Rb3Ag2NiF9 (P-3m1) by r2SCAN+U => Ni–F nearest-neighbor distance 1.99 angstrom, Ag–F nearest-neighbor distance 2.18 angstrom, Rb–F nearest-neighbor distance 3.00 angstrom
BaPdIO6 (C2) by r²SCAN => formation energy per atom -1.11 eV atom⁻¹
Rb3La(PO4)2 (P-3m1) by r²SCAN => average Bader volume per Rb atom 26.0 Å3, average Bader volume per La atom 18.7 Å3, average Bader volume per P atom 2.8 Å3, average Bader volume per O atom 17.6 Å3
ordered Mg2In0.5Ga0.5 (C2/m) by r²SCAN => intraband plasma frequency 7.54 eV, rms band velocity at the Fermi level 12.2 ×10⁵ m/s, figure of merit ρ_0λ 11.2 ×10⁻¹⁶ Ω m², ħω_p,min 7.14 eV, largest principal plasma frequency 7.86 eV, electrical resistivity times electron mean free path (ρ·λ) for transport along the best axis 10.6 ×10⁻¹⁶ Ω m²
Sr2InWO6 (P2_1/c) by r2SCAN+U => E above hull 34 meV/atom, ρ 7.09 g/cc
CsLu5Se8 (C2/m) by r2SCAN+rVV10 => Lu–Se nearest-neighbor distance 2.71 angstrom, Cs–Se nearest-neighbor distance 3.75 angstrom
Cs2AgZn(SCN)5 (Pmn2_1) by r²SCAN => b-axis hole effective mass 0.52 m₀, hole effective mass along a 28 m₀
CsCuZrS3 (Cmcm) by r2SCAN shifted to the HSE06 gap => a-axis refractive index at 589 nm 2.92, refractive index n along [010] at λ = 589 nm 2.57, refractive index along the c axis at 589 nm 3.27